Relaxed structures from a DFT study of these cases:
- the reaction In(NMe3)* + NMe3(g) → In(NMe3)2* at a top In atom (originally bonded to 6 F) on InF3(01-12)
- the reaction In(NMe3)2* + 3 F* → In vacancy + InF3(NMe3)2(g) at a top In atom (originally bonded to 6 F) on InF3(01-12)
- the reaction In* + 3 F* → In vacancy + InF3(g) at a top In atom (originally bonded to 6 F) on InF3(01-12)
- the reaction In* + 3 F* + 2 NMe3(g) → In vacancy + InF3(NMe3)2(g) at a top In atom (originally bonded to 6 F) on InF3(01-12)
- the vacancy left by removing a top In atom (originally bonded to 6 F) and 3 F on InF3(01-12)
- the etch reaction InF3(s) + 2 NMe3(g) → InF3(NMe3)2(g) of bulk InF3 (R-3c)
- a top In atom (originally bonded to 6 F) carrying 1 NMe3 on InF3(01-12)
- a top In atom (originally bonded to 6 F) carrying 2 NMe3 on InF3(01-12)

They can include metastable forms and reference structures, such as a clean host or a free molecule. Learned potentials proposed many of the starting structures, and made any amorphous part.

A slab (C6F72H18In24N2), relaxed in r2SCAN+rVV10 with the first 24 atoms held:
122
Lattice="11.4597 0 0 5.7299 10.2496 0 0 0 30" pbc="T T F"
F 4.925 1.24 6.003
F 10.655 1.24 6.003
F 7.801 6.435 6
F 13.531 6.436 6
F 10.554 8.828 6.565
F 16.284 8.828 6.565
F 7.689 9.105 6.56
F 13.419 9.105 6.56
F 5.389 3.709 6.727
F 11.118 3.709 6.727
F 2.524 3.971 6.723
F 8.254 3.971 6.723
In 0.406 0.037 7.272
In 6.136 0.037 7.272
F 1.966 1.437 7.312
F 7.696 1.437 7.312
In 3.796 2.465 7.317
In 9.526 2.465 7.317
In 6.662 5.218 7.319
In 12.392 5.218 7.319
F 4.825 6.239 7.313
F 10.555 6.239 7.314
In 9 7.645 7.278
In 14.73 7.645 7.277
F 4.708 0.955 8.471
F 10.486 1.053 8.501
F 13.393 6.623 8.507
F 7.594 6.696 8.464
F 9.488 3.516 9.085
F 15.416 8.319 9.121
F 9.548 8.411 9.145
F 12.364 9.403 9.051
F 6.633 4.264 9.164
F 12.276 4.361 9.238
F 6.73 9.621 9.166
F 3.744 3.206 9.281
F 8.574 0.87 10.238
F 5.723 6.592 10.243
F 11.417 6.687 10.593
F 11.652 1.777 10.666
F 8.709 5.969 10.681
F 2.966 0.774 10.813
F 5.888 1.644 10.773
In 9.714 2.494 10.844
F 14.413 5.819 10.996
In 12.646 10.133 10.976
In 6.882 5.084 11.088
In 15.543 7.537 11.1
In 9.695 7.717 11.104
F 13.636 8.354 11.127
In 12.514 5.029 11.229
In 6.827 10.248 11.174
In 4.063 2.48 11.272
F 7.937 3.317 11.438
F 2.207 3.336 11.58
F 7.837 8.505 11.644
F 10.842 9.35 11.608
F 16.476 9.321 11.579
F 5.142 4.176 11.71
F 10.671 4.155 11.655
F 9.782 1.522 12.666
F 5.321 6.678 12.717
F 7.456 0.072 12.978
F 7.602 5.356 13.033
F 12.247 5.955 13.128
F 0.949 0.678 13.179
F 4.295 1.754 13.234
F 9.85 7.34 13.166
F 14.727 7.828 13.287
F 12.205 3.447 13.617
F 3.28 4.794 13.636
F 6.612 2.757 13.755
In 11.032 1.863 14.258
In 4.338 6.364 14.52
In 14.075 9.368 14.582
In 10.985 6.604 14.692
In 7.681 4.239 14.76
H 8.015 9.758 14.812
F 9.408 3.024 14.877
H 8.228 8.001 14.9
F 12.537 8.012 14.861
F 10.08 0.202 15.017
In 5.449 1.675 15.142
In 13.551 3.937 15.145
F 9.185 5.602 15.22
H 6.62 8.71 15.171
F 10.414 9.968 15.19
F 6.116 5.664 15.257
C 7.699 8.852 15.322
F 7.271 0.552 15.576
F 3.643 2.703 15.618
F 15.351 8.031 15.694
F 12.006 5.168 15.791
F 12.294 2.362 15.859
F 3.229 5.446 16.068
F 6.642 3.197 16.205
F 10.503 7.49 16.494
N 7.974 8.962 16.768
H 1.779 0.76 16.913
H 8.152 6.877 17.008
H 13.114 7.744 17.145
H 6.114 9.921 17.075
F 5.092 1.163 17.198
H 6.519 7.523 17.296
In 10.162 9.432 17.3
H 13.613 9.458 17.319
C 7.17 10.067 17.333
C 7.59 7.701 17.44
C 13.281 8.561 17.841
H 7.302 10.083 18.411
H 7.809 7.791 18.502
H 14.062 8.266 18.552
N 12.036 8.875 18.562
H 11.481 6.847 18.68
H 6.842 0.635 18.888
F 9.361 9.561 19.145
C 11.645 7.686 19.354
C 12.285 10.013 19.474
H 10.732 7.911 19.9
H 11.371 10.232 20.02
H 12.449 7.435 20.055
H 13.09 9.753 20.17

A slab (C6F72H18In24N2), relaxed in r2SCAN+rVV10 with the first 24 atoms held:
122
Lattice="11.4597 0 0 5.7299 10.2496 0 0 0 30" pbc="T T F"
F 4.925 1.24 6.003
F 10.655 1.24 6.003
F 7.801 6.435 6
F 13.531 6.436 6
F 10.554 8.828 6.565
F 16.284 8.828 6.565
F 7.689 9.105 6.56
F 13.419 9.105 6.56
F 5.389 3.709 6.727
F 11.118 3.709 6.727
F 2.524 3.971 6.723
F 8.254 3.971 6.723
In 0.406 0.037 7.272
In 6.136 0.037 7.272
F 1.966 1.437 7.312
F 7.696 1.437 7.312
In 3.796 2.465 7.317
In 9.526 2.465 7.317
In 6.662 5.218 7.319
In 12.392 5.218 7.319
F 4.825 6.239 7.313
F 10.555 6.239 7.314
In 9 7.645 7.278
In 14.73 7.645 7.277
F 4.731 0.984 8.485
F 10.491 1.057 8.506
F 13.384 6.618 8.509
F 7.57 6.721 8.453
F 9.479 3.501 9.094
F 15.393 8.314 9.125
F 9.564 8.415 9.136
F 12.365 9.438 9.076
F 6.643 4.275 9.161
F 12.268 4.331 9.217
F 6.751 9.65 9.175
F 3.715 3.222 9.265
F 8.552 0.887 10.259
F 5.756 6.665 10.266
F 8.738 5.971 10.606
F 11.444 6.693 10.633
F 11.645 1.784 10.712
F 2.963 0.785 10.864
F 5.9 1.626 10.857
In 9.704 2.5 10.867
F 14.419 5.816 10.988
In 12.662 10.104 11.036
In 6.9 5.13 11.069
In 15.53 7.548 11.121
In 9.699 7.713 11.092
F 13.613 8.303 11.147
In 4.076 2.504 11.237
In 12.526 5.009 11.183
In 6.821 10.246 11.2
F 7.955 3.38 11.477
F 16.453 9.343 11.53
F 2.224 3.341 11.579
F 5.13 4.227 11.579
F 10.671 4.178 11.642
F 10.823 9.344 11.624
F 7.853 8.505 11.66
F 9.727 1.51 12.68
F 5.232 6.666 12.724
F 7.46 0.021 13.023
F 7.639 5.539 12.989
F 9.881 7.205 13.128
F 0.863 0.556 13.237
F 12.377 5.741 13.184
F 4.235 1.891 13.258
F 14.739 7.973 13.396
F 12.191 3.266 13.551
F 6.483 3.117 13.663
F 3.422 4.706 13.656
In 10.937 1.798 14.296
In 4.245 6.435 14.545
F 12.349 7.999 14.489
In 11.013 6.446 14.638
In 7.668 4.436 14.723
F 9.431 3.23 14.757
In 13.889 9.397 14.819
In 5.488 1.914 15.048
In 13.53 3.857 15.016
H 8.469 8.487 14.974
F 10.717 10.112 14.956
H 2.603 0.005 15.063
F 9.98 0.211 15.153
F 7.388 1.04 15.333
F 9.116 5.779 15.33
F 6.098 5.87 15.255
H 6.957 9.233 15.545
C 8.049 9.32 15.537
F 3.627 2.703 15.708
F 11.879 4.933 15.736
F 12.33 2.223 15.82
F 15.262 8.008 15.819
F 14.502 5.445 16.001
F 6.593 3.43 16.178
F 10.722 7.383 16.516
F 12.928 9.128 16.718
N 8.538 9.289 16.944
In 10.854 9.414 16.927
H 8.385 7.186 16.996
F 5.224 1.218 17.15
H 2.655 1.124 17.231
H 1.155 0.221 17.527
C 8.031 8.043 17.562
H 6.935 8.056 17.555
C 2.242 0.21 17.65
H 12.642 7.529 18.642
H 8.377 7.967 18.593
H 2.481 0.148 18.711
H 13.468 9.767 18.73
H 6.652 0.862 19.109
N 11.479 9.207 19.142
H 11.005 7.151 19.2
C 11.868 7.798 19.358
C 12.651 10.089 19.366
H 4.424 0.387 19.919
H 9.557 8.959 19.98
C 10.43 9.598 20.097
H 12.242 7.668 20.38
H 12.944 10.03 20.421
H 10.802 9.498 21.123

A slab (C6F72H18In24N2), relaxed in r2SCAN+rVV10 with the first 24 atoms held:
122
Lattice="11.4597 0 0 5.7299 10.2496 0 0 0 30" pbc="T T F"
F 4.925 1.24 6.003
F 10.655 1.24 6.003
F 7.801 6.435 6
F 13.531 6.436 6
F 10.554 8.828 6.565
F 16.284 8.828 6.565
F 7.689 9.105 6.56
F 13.419 9.105 6.56
F 5.389 3.709 6.727
F 11.118 3.709 6.727
F 2.524 3.971 6.723
F 8.254 3.971 6.723
In 0.406 0.037 7.272
In 6.136 0.037 7.272
F 1.966 1.437 7.312
F 7.696 1.437 7.312
In 3.796 2.465 7.317
In 9.526 2.465 7.317
In 6.662 5.218 7.319
In 12.392 5.218 7.319
F 4.825 6.239 7.313
F 10.555 6.239 7.314
In 9 7.645 7.278
In 14.73 7.645 7.277
F 4.707 0.954 8.47
F 10.487 1.055 8.502
F 13.392 6.623 8.507
F 7.594 6.695 8.465
F 9.487 3.515 9.085
F 15.418 8.316 9.122
F 9.549 8.41 9.144
F 12.365 9.404 9.051
F 6.631 4.261 9.163
F 12.279 4.357 9.236
F 6.728 9.62 9.168
F 3.743 3.206 9.281
F 8.578 0.865 10.241
F 5.724 6.589 10.246
F 11.419 6.684 10.59
F 11.654 1.773 10.67
F 8.708 5.966 10.682
F 2.964 0.77 10.81
F 5.888 1.64 10.769
In 9.717 2.492 10.843
F 14.416 5.814 10.992
In 12.648 10.131 10.977
In 6.882 5.079 11.087
In 15.543 7.533 11.102
In 9.697 7.713 11.101
F 13.637 8.35 11.127
In 12.516 5.025 11.226
In 6.827 10.243 11.179
In 4.063 2.476 11.268
F 7.938 3.312 11.434
F 2.207 3.331 11.582
F 10.671 4.155 11.65
F 7.839 8.501 11.645
F 10.843 9.345 11.607
F 16.475 9.317 11.583
F 5.143 4.171 11.713
F 9.782 1.525 12.667
F 5.322 6.676 12.722
F 7.457 0.063 12.981
F 7.598 5.342 13.034
F 12.252 5.945 13.127
F 0.948 0.666 13.188
F 4.294 1.742 13.226
F 9.851 7.326 13.159
F 14.721 7.813 13.289
F 12.195 3.437 13.619
F 3.278 4.784 13.634
F 6.616 2.731 13.749
In 11.027 1.85 14.266
In 4.338 6.351 14.521
In 14.067 9.352 14.585
In 10.982 6.588 14.687
H 8.033 9.616 14.745
In 7.677 4.216 14.756
F 9.396 2.995 14.894
H 8.211 7.858 14.913
F 12.527 8.001 14.864
F 10.074 0.183 15.012
In 5.439 1.657 15.135
In 13.547 3.928 15.144
H 6.615 8.609 15.13
F 9.188 5.574 15.209
F 10.39 9.952 15.175
F 6.114 5.643 15.255
C 7.695 8.738 15.289
F 7.255 0.526 15.584
F 3.629 2.682 15.606
F 15.341 8.014 15.698
F 12.01 5.165 15.794
F 12.279 2.366 15.868
F 3.235 5.426 16.069
F 6.625 3.179 16.197
F 10.49 7.469 16.488
N 7.953 8.904 16.733
H 1.738 0.7 16.779
H 6.083 9.855 16.997
H 8.152 6.833 17.064
F 5.074 1.144 17.185
H 13.073 7.7 17.163
C 7.138 10.025 17.245
H 6.504 7.469 17.288
In 10.132 9.415 17.279
H 13.577 9.413 17.32
C 7.57 7.668 17.448
C 13.238 8.524 17.852
H 7.27 10.097 18.321
H 7.764 7.805 18.51
H 14.013 8.236 18.571
N 11.99 8.853 18.561
H 11.419 6.83 18.693
H 6.807 0.612 18.875
F 9.311 9.576 19.112
C 11.581 7.676 19.36
C 12.243 9.997 19.466
H 10.664 7.914 19.893
H 11.328 10.224 20.007
H 12.374 7.426 20.074
H 13.044 9.736 20.166

A slab (C6F72H18In24N2), relaxed in r2SCAN+rVV10 with the first 24 atoms held:
122
Lattice="11.4597 0 0 5.7299 10.2496 0 0 0 30" pbc="T T F"
F 4.925 1.24 6.003
F 10.655 1.24 6.003
F 7.801 6.435 6
F 13.531 6.436 6
F 10.554 8.828 6.565
F 16.284 8.828 6.565
F 7.689 9.105 6.56
F 13.419 9.105 6.56
F 5.389 3.709 6.727
F 11.118 3.709 6.727
F 2.524 3.971 6.723
F 8.254 3.971 6.723
In 0.406 0.037 7.272
In 6.136 0.037 7.272
F 1.966 1.437 7.312
F 7.696 1.437 7.312
In 3.796 2.465 7.317
In 9.526 2.465 7.317
In 6.662 5.218 7.319
In 12.392 5.218 7.319
F 4.825 6.239 7.313
F 10.555 6.239 7.314
In 9 7.645 7.278
In 14.73 7.645 7.277
F 7.532 6.749 8.444
F 4.74 0.981 8.482
F 10.503 1.07 8.51
F 13.342 6.665 8.487
F 9.481 3.517 9.085
F 15.357 8.304 9.149
F 9.579 8.449 9.104
F 12.434 9.445 9.092
F 6.636 4.273 9.155
F 12.276 4.379 9.234
F 6.776 9.686 9.176
F 3.717 3.246 9.261
F 8.568 0.945 10.232
F 8.797 5.983 10.525
F 5.886 6.749 10.453
F 11.536 6.823 10.637
F 11.739 1.865 10.671
F 5.89 1.716 10.809
F 2.985 0.893 10.872
In 9.785 2.52 10.853
F 14.4 5.954 10.898
In 6.992 5.093 11.043
In 12.669 10.191 11.019
In 15.596 7.605 11.135
In 9.718 7.748 11.051
In 1.137 0.063 11.211
In 12.539 5.097 11.196
In 4.093 2.613 11.269
F 16.476 9.45 11.444
F 8.022 3.36 11.504
F 10.694 4.244 11.612
F 5.135 4.362 11.568
F 13.802 8.541 11.597
F 7.906 8.579 11.645
F 10.838 9.396 11.558
F 2.269 3.49 11.67
F 9.814 1.536 12.648
F 7.31 0.42 12.992
F 7.558 5.554 12.965
F 9.808 7.046 12.993
F 4.924 7.065 12.988
F 12.445 5.812 13.204
F 0.873 0.587 13.255
F 4.158 2.039 13.282
F 12.139 3.308 13.618
F 6.44 3.144 13.681
F 3.563 4.816 13.896
F 11.873 8.398 14.119
In 10.922 1.756 14.355
F 14.29 7.77 14.352
In 11.018 6.586 14.569
In 7.696 4.415 14.71
In 13.525 9.62 14.712
F 9.356 3.112 14.812
F 4.774 0.073 15.014
F 9.761 0.152 14.992
In 4.376 6.51 14.965
H 8.378 8.35 15.023
H 8.151 10.113 15.047
In 5.329 2.092 15.128
In 13.479 3.995 15.056
F 9.206 5.713 15.239
F 6.331 5.915 15.256
F 7.212 1.19 15.464
C 7.905 9.181 15.547
H 6.822 9.017 15.552
F 11.89 5.133 15.742
F 3.44 2.706 15.783
F 12.202 2.322 15.889
F 6.47 3.547 16.195
F 14.497 5.44 16.243
F 4.783 7.91 16.32
F 10.63 7.488 16.417
F 12.73 9.092 16.579
In 10.654 9.503 16.937
N 8.378 9.223 16.961
H 8.413 7.12 17.111
H 2.33 1.051 17.168
F 5.094 1.289 17.248
H 0.908 0.037 17.509
H 6.851 7.872 17.512
C 1.993 0.123 17.625
C 7.938 7.961 17.608
H 12.351 7.422 18.6
H 13.378 9.577 18.649
H 2.239 0.124 18.686
H 8.214 7.971 18.663
H 6.693 0.77 19.035
N 11.351 9.206 19.096
H 10.692 7.202 19.176
C 11.611 7.769 19.319
C 12.602 9.978 19.294
H 4.412 0.501 19.846
H 9.429 9.122 19.962
C 10.347 9.7 20.053
H 11.982 7.615 20.339
H 12.906 9.897 20.343
H 10.725 9.599 21.076

A slab (C6F72H18In24N2), relaxed in r2SCAN+rVV10 with the first 24 atoms held:
122
Lattice="11.4597 0 0 5.7299 10.2496 0 0 0 30" pbc="T T F"
F 4.925 1.24 6.003
F 10.655 1.24 6.003
F 7.801 6.435 6
F 13.531 6.436 6
F 10.554 8.828 6.565
F 16.284 8.828 6.565
F 7.689 9.105 6.56
F 13.419 9.105 6.56
F 5.389 3.709 6.727
F 11.118 3.709 6.727
F 2.524 3.971 6.723
F 8.254 3.971 6.723
In 0.406 0.037 7.272
In 6.136 0.037 7.272
F 1.966 1.437 7.312
F 7.696 1.437 7.312
In 3.796 2.465 7.317
In 9.526 2.465 7.317
In 6.662 5.218 7.319
In 12.392 5.218 7.319
F 4.825 6.239 7.313
F 10.555 6.239 7.314
In 9 7.645 7.278
In 14.73 7.645 7.277
F 7.512 6.756 8.442
F 4.726 0.999 8.482
F 10.479 1.044 8.503
F 13.359 6.65 8.496
F 9.568 3.529 9.081
F 6.668 4.275 9.147
F 15.377 8.33 9.122
F 9.606 8.368 9.123
F 12.462 9.533 9.118
F 3.649 3.303 9.239
F 12.316 4.353 9.235
F 6.78 9.664 9.175
F 8.58 0.979 10.277
F 8.871 5.971 10.477
F 5.904 6.792 10.497
F 11.798 1.847 10.595
F 5.937 1.791 10.724
F 11.631 6.805 10.652
F 2.965 0.946 10.763
In 9.863 2.518 10.846
F 14.469 5.923 10.879
In 7.036 5.127 11.018
In 6.937 0.008 11.099
In 15.579 7.645 11.094
In 9.795 7.698 11.103
In 1.174 0.045 11.211
In 4.103 2.615 11.177
In 12.615 5.078 11.17
F 16.511 9.441 11.449
F 10.773 9.467 11.4
F 8.157 3.471 11.463
F 5.173 4.349 11.45
F 13.786 8.563 11.534
F 10.891 4.124 11.747
F 8.014 8.602 11.703
F 2.316 3.496 11.879
F 9.816 1.491 12.609
F 7.592 5.878 12.866
F 10.111 6.696 12.92
F 4.791 7.075 12.991
F 7.128 0.519 13.081
F 4.364 1.78 13.097
F 0.835 0.668 13.183
F 12.752 5.682 13.29
F 6.746 3.461 13.53
F 11.765 8.558 13.659
F 4.093 4.308 13.797
F 14.26 8.164 14.349
In 10.709 1.561 14.423
F 12.302 2.982 14.389
F 9.52 3.584 14.586
In 5.238 2.736 14.729
In 7.886 4.859 14.653
In 11.223 6.852 14.666
In 13.732 4.392 14.778
F 8.756 1.049 14.997
In 4.639 7.436 15.024
F 16.529 9.559 15.037
In 13.053 9.74 14.978
F 6.448 6.372 15.184
H 7.465 9.247 15.344
F 9.351 6.203 15.405
F 5.877 0.943 15.548
H 1.875 0.733 15.695
F 3.374 5.891 15.693
F 3.421 2.905 15.798
F 12.137 5.356 15.759
F 6.584 3.803 15.988
F 11.836 8.242 16.083
C 7.816 9.982 16.065
H 8.904 9.881 16.185
F 11.093 1.538 16.432
F 14.212 9.508 16.759
F 4.852 7.85 17.003
H 9.159 2.791 17.101
H 7.757 1.716 17.202
H 7.284 7.678 17.165
N 7.158 9.772 17.369
In 16.227 9.942 17.46
C 8.492 2.266 17.781
H 1.636 1.542 17.932
C 7.558 8.445 17.886
H 8.644 8.428 18.036
C 1.913 0.557 18.306
H 3.006 0.505 18.387
H 7.974 2.99 18.42
N 9.266 1.331 18.617
H 10.907 2.637 18.765
H 7.041 8.26 18.825
H 7.625 0.052 18.914
H 1.467 0.383 19.283
C 10.229 2.099 19.427
F 16.57 9.383 19.359
C 8.332 0.619 19.516
H 7.789 1.348 20.129
H 10.788 1.411 20.058
H 9.697 2.824 20.054
H 14.628 10.19 20.149

A slab (C6F72H18In24N2), relaxed in r2SCAN+rVV10 with the first 24 atoms held:
122
Lattice="11.4597 0 0 5.7299 10.2496 0 0 0 30" pbc="T T F"
F 4.925 1.24 6.003
F 10.655 1.24 6.003
F 7.801 6.435 6
F 13.531 6.436 6
F 10.554 8.828 6.565
F 16.284 8.828 6.565
F 7.689 9.105 6.56
F 13.419 9.105 6.56
F 5.389 3.709 6.727
F 11.118 3.709 6.727
F 2.524 3.971 6.723
F 8.254 3.971 6.723
In 0.406 0.037 7.272
In 6.136 0.037 7.272
F 1.966 1.437 7.312
F 7.696 1.437 7.312
In 3.796 2.465 7.317
In 9.526 2.465 7.317
In 6.662 5.218 7.319
In 12.392 5.218 7.319
F 4.825 6.239 7.313
F 10.555 6.239 7.314
In 9 7.645 7.278
In 14.73 7.645 7.277
F 4.718 0.973 8.481
F 10.501 1.08 8.512
F 7.595 6.684 8.475
F 13.368 6.658 8.495
F 9.436 3.498 9.087
F 9.56 8.424 9.133
F 15.398 8.354 9.101
F 12.421 9.472 9.102
F 6.597 4.26 9.153
F 12.313 4.345 9.214
F 6.733 9.68 9.192
F 3.732 3.238 9.256
F 8.616 0.838 10.253
F 5.845 6.671 10.431
F 11.45 6.732 10.527
F 11.727 1.794 10.68
F 8.783 5.969 10.691
F 5.931 1.62 10.815
In 9.767 2.454 10.828
F 14.424 5.824 10.847
F 2.96 0.803 10.932
In 15.544 7.546 11.023
In 6.975 5.044 11.053
In 9.732 7.746 11.1
In 12.73 10.117 11.079
In 4.098 2.519 11.208
In 12.529 5.051 11.196
In 1.079 0.009 11.271
F 13.658 8.281 11.373
F 7.992 3.312 11.453
F 10.7 4.138 11.523
F 16.411 9.379 11.475
F 2.288 3.423 11.643
F 5.16 4.242 11.625
F 7.842 8.514 11.585
F 10.907 9.359 11.64
F 9.821 1.633 12.704
F 4.766 7.052 12.93
F 7.853 0.03 12.975
F 7.419 5.545 13.028
F 11.851 5.827 13.018
F 4.414 1.876 13.178
F 9.734 7.524 13.176
F 0.767 0.587 13.325
F 12.22 3.347 13.659
F 14.268 5.283 13.793
F 7.156 2.706 13.934
F 12.689 7.882 14.277
In 10.899 1.921 14.397
F 5.231 4.303 14.353
In 10.954 6.754 14.632
In 7.682 4.561 14.825
In 4.442 6.199 14.782
F 6.094 0.291 14.878
F 9.548 3.467 14.866
In 13.694 9.554 14.906
In 5.406 2.268 15.01
In 13.379 4.051 15.233
F 9.579 0.585 15.319
F 9.133 5.975 15.335
F 15.203 8.097 15.27
H 8.703 8.99 15.327
H 2.926 0.511 15.548
F 3.375 2.655 15.508
F 6.38 6.233 15.513
F 11.925 5.37 15.84
H 7.216 9.781 15.875
C 8.311 9.804 15.93
F 12.128 2.453 16.016
F 10.777 8.118 16.151
F 6.731 3.474 16.314
F 3.29 5.293 16.303
F 5.085 1.372 16.916
F 13.088 9.428 16.885
H 8.598 7.536 17.227
N 8.73 9.635 17.34
In 11.055 9.635 17.605
H 7.098 8.352 17.722
H 2.815 1.435 17.779
C 8.189 8.346 17.827
H 7.982 1.343 17.989
H 1.338 0.486 18.059
C 2.431 0.485 18.143
H 6.639 2.423 18.376
C 7.307 1.669 18.778
H 8.476 8.2 18.865
F 10.776 8.361 19.12
H 2.705 0.343 19.19
H 13.92 9.48 19.166
N 6.532 0.515 19.269
H 7.894 2.095 19.601
H 4.871 1.689 19.802
C 13.185 9.799 19.902
H 12.619 8.938 20.246
C 5.549 0.972 20.266
H 4.991 0.112 20.633
H 7.967 0.033 20.743
H 6.058 1.462 21.105
